First-principles data

YRuSn (P4/nmm, no. 129) / r2SCAN meta-GGA / density of states at the Fermi energy 0.65 per eV per atom
CoIn6Bi2 (P-62m, no. 189) / r2SCAN+rVV10 / density of states at the Fermi energy 0.51 per eV per atom
V3CrGa2N2 (P3m1, no. 156) / r2SCAN meta-GGA / density of states at the Fermi energy 0.52 per eV per atom
Ba2AgZn4Al3 (P-4m2, no. 115) / r2SCAN meta-GGA / density of states at the Fermi energy 0.40 per eV per atom